DFT results

Within one-shot HSE06 on r²SCAN+rVV10 orbitals and geometries, a free-standing (100)-cut membrane of rutile-structured TiO2 (P42/mnm) comprising 6 cationic layers (2×2 lateral supercell (A = 54 Å²), top and bottom surfaces each carrying 5 HF) (remark: not checked against measurements) is found to have a surface energy (mean of both faces, relative to the crystal and free HF at 0 K) of -0.81 J/m2 and an energy change from the bare film (per HF taken up, negative if favorable) of -1.056 eV.
Within PBEsol on r²SCAN+rVV10 geometries, a free-standing (011) film of 8 cation layers cut from antipolar orthorhombic (Pbca) Hf0.5Zr0.5O2 (indexed on a 10.0 × 5.2 × 5.1 Å cell, Hf and Zr in alternate planes, with 6 H2O taken up on each face per 73 Å² cell) (remark: the same calculation in r2SCAN+rVV10 missed its lab check) is found to have a surface energy (mean of both faces, relative to the crystal and free H2O at 0 K) of -0.23 J/m2 and an energy change from the bare film (per H2O taken up, negative if favorable) of -1.470 eV.
Within LDA on r²SCAN+rVV10 geometries, a free-standing (100)-cut membrane of rutile-structured SnO2 (P42/mnm) comprising 6 cationic layers (2×1, N-substituted faces, 1 × (2 N in place of 3 O) on each side per 30 Å² cell) (remark: not checked against measurements) is found to have a surface energy (mean of both faces, relative to the crystal and free NH3 and H2O at 0 K) of 3.57 J/m2, an energy relative to the bulk rutile (P42/mnm) phase and free NH3 and H2O at 0 K of 1128.3 meV per cation, an energy change from the bare film (per 3 O replaced by 2 N, taking up NH3 and giving off H2O, negative if favorable) of 3.854 eV and a magnitude of the difference between its faces' vacuum levels of 0.00 eV.
Within r²SCAN+rVV10, a freestanding 6-cation-layer (001) slab cleaved from bulk C2/m β-Ga2O3 (indexed on a 12.2 × 3.0 × 5.8 Å cell, 2×1 supercell, 2 O per face replaced by NH, per 37 Å² cell) (remark: not checked against measurements) is found to have a surface energy (mean of both faces, relative to the crystal and free NH3 and H2O at 0 K) of 1.91 J/m2, an energy relative to the bulk β (C2/m) phase and free NH3 and H2O at 0 K of 369.2 meV per cation and an energy change from the bare film (per O replaced by NH, taking up NH3 and giving off H2O, negative if favorable) of 0.041 eV.
Within r²SCAN on r²SCAN+rVV10 geometries, an unsupported (100) nanosheet comprising 6 cationic layers of antipolar Pbca-ZrO2 (planes indexed in a 10.1 × 5.3 × 5.1 Å lattice, strained by -3% along both in-plane axes, bare surfaces) (remark: not checked against measurements; it may have no barrier to the lower form; only metastable) is found to have a surface energy (mean of both faces, relative to the equally strained crystal) of 1.87 J/m2, an energy relative to the bulk monoclinic (P21/c) phase without strain of 621.2 meV per cation and a magnitude of the difference between its faces' vacuum levels of 0.03 eV.
Within GGA-PBEsol, the (5 3 -1) face of Ir [Fm-3m] (miscut from (110), without reconstruction) (remark: not checked against measurements) is found to have a surface energy of 3.45 J/m2.
The (1 0 0) face of Co [Fm-3m] (unreconstructed surface) was studied in LDA on rescaled PBEsol geometries (remark: not checked against measurements), where its surface energy equals 3.23 J/m2. When Co (Fm-3m) is measured, the mean surface energy is 1.95 J/m² (solid at melting point).
Within GGA-PBEsol, the (7 5 -1) face of Rh [Fm-3m] (miscut from (110), without reconstruction) (remark: not checked against measurements) is found to have a surface energy of 2.97 J/m2.